{"formula": "FKN2W", "sg": "Pmmm, orthorhombic", "case": "O_{F}, substitution level 1/6", "xc": "DFT (LDA)", "density of states within about 0.4 eV of the Fermi energy [states/eV per atom]": 0.267}
{"formula": "intermetallic CoAl4", "sg": "R-3m, rhombohedral", "xc": "SevenNet-l3i5 (machine-learned potential)", "softest optical mode frequency at q = 0 (negative if unstable) [cm-1]": 59.24}
{"formula": "MgZnSSe", "sg": "P3m1", "case": "(11-20) surface, 8.0 Å film", "xc": "DFT-PBEsol", "E_vac − E_CBM [eV]": 3.54}
{"formula": "MgGa2O4", "sg": "I41/amd", "case": "Li substituting for Mg, 1 in 4", "xc": "SevenNet-0 (machine-learned potential)", "substitutional energy [eV]": 2.86}
{"formula": "Ca2Ge4HfMg2Sc", "sg": "Amm2, orthorhombic", "xc": "PET-OMat-S (machine-learned potential)", "heat of formation [eV/atom]": -0.53}
{"formula": "GeO4Si", "sg": "I41md, tetragonal", "xc": "SevenNet-0 (machine-learned potential)", "heat of formation [eV/atom]": -2.12}
{"formula": "Be5CdO6 (beryllium cadmium oxide)", "sg": "Cm, monoclinic", "case": "neutral V_{O} (site 5 of 6), supercell of 36 atoms", "xc": "HSE06+D3(BJ)-ATM", "computed widest DOS gap near the Fermi level E_F [eV]": 3.897, "computed E_LUMO − E_HOMO [eV]": 3.897}
{"formula": "CdCl6Ge", "sg": "R3, rhombohedral", "case": "ultrathin sheet, 1-layer", "xc": "HSE06@PBE", "E_vac − E_VBM [eV]": 8.72}
{"formula": "MoSi2C3", "sg": "P3m1", "case": "neutral Mo vacancy (site 1 of 2), 48-atom cell", "xc": "revPBE", "density of states within about 0.4 eV of the Fermi energy [states/eV per atom]": 0.295}
{"formula": "RuIr3Si8 (ruthenium iridium silicide)", "sg": "Cmmm, orthorhombic", "xc": "DFT-PBEsol", "heat of formation [eV/atom]": -0.50}
{"formula": "PtTe2", "sg": "P-3m1", "xc": "PW91", "remark": "doubtful", "density of states within about 0.4 eV of the Fermi energy [states/eV per atom]": 0.375}
{"formula": "Co2HfSi2 (cobalt hafnium silicide)", "sg": "I4/mmm, tetragonal", "case": "(100) slab, film 7.4 angstroms in thickness", "xc": "DFT-PBEsol", "⟨d_NN⟩ [Å]": 2.315, "slab thickness between the outermost nuclei [Å]": 5.859, "separation of the closest pair of atoms [Å]": 2.177}
{"formula": "MoN", "sg": "P63/mmc", "case": "(10-10) surface, 7.4 Å film", "xc": "DFT (r2SCAN)", "density of states within about 0.2 eV of the Fermi energy [states/eV per atom]": 0.573}
{"formula": "intermetallic WNb", "sg": "Cmmm, orthorhombic", "xc": "WC", "density of states within about 0.2 eV of the Fermi energy [states/eV per atom]": 0.585, "⟨v_F⟩ [10⁵ m/s]": 7.944}
{"formula": "SSeSn", "sg": "P3m1, trigonal", "case": "neutral Sn_{i}, supercell of 36 atoms", "xc": "PBE+D3(BJ)", "maximum change in position of a host atom [Å]": 0.383}
{"formula": "AuSn2", "sg": "Fm-3m", "case": "(111) surface, 11.5 Å film", "xc": "DFT (LDA)", "vacuum work function [eV]": 4.31}
{"formula": "NbAs2", "sg": "C2/m", "case": "(010) surface, 5.1 Å film", "xc": "DFT-PBE", "⟨d_NN⟩ [Å]": 2.606, "slab thickness between the outermost nuclei [Å]": 3.611, "separation of the closest pair of atoms [Å]": 2.536}
{"formula": "Mo2S5Se3W2", "sg": "P3m1, trigonal", "case": "Sb_{S} (site 4 of 5), substitution level 1/15", "xc": "DFT (LDA)", "remark": "doubtful: it includes the strain energy of another functional's geometry", "substitutional energy [eV]": 2.83}
{"formula": "Al2AsP", "sg": "P-4m2, tetragonal", "case": "neutral H_{i}, 32-atom supercell, elemental reference states", "xc": "PET-OMat-S (machine-learned potential)", "formation enthalpy [eV]": 1.33}
{"formula": "Ge3Si", "sg": "R-3m, rhombohedral", "case": "neutral Ge_{Si}, 32-atom simulation cell, Si-rich chemical potentials", "xc": "SevenNet-l3i5 (machine-learned potential)", "formation enthalpy [eV]": -0.09}
{"formula": "SnSiGe2", "sg": "P1", "case": "neutral Ge-on-Si antisite (site 3 of 3), 24-atom cell, from the pure elements", "xc": "LAK", "remark": "doubtful: it includes the strain energy of another functional's geometry", "formation enthalpy [eV]": -0.08}
{"formula": "AlAs2In3Sb2", "sg": "Fmm2, orthorhombic", "xc": "r²SCAN+D3(BJ)", "remark": "doubtful: it includes the strain energy of another functional's geometry", "In2AsSb–Al2AsSb mixing energy (P-4m2 endmembers as reference) [meV per atom]": 1.685}
{"formula": "L12 ScAl3", "sg": "Pm-3m", "case": "neutral Sc vacancy, 32-atom cell", "xc": "DFT (r2SCAN)", "density of states within about 0.4 eV of the Fermi energy [states/eV per atom]": 0.321}
{"formula": "Co7AuIn4", "sg": "P2/m", "case": "Al substituting for In (next to 1 Au, 10 Co and 3 In), 1 in 8", "xc": "DFT (r2SCAN)", "density of states within about 0.4 eV of the Fermi energy [states/eV per atom]": 0.681, "spin polarization near E_F [%]": -53.54, "M_tot per cell [Bohr magnetons]": 21.06, "maximum spin magnetic moment on a single atom [Bohr magnetons]": 2.215}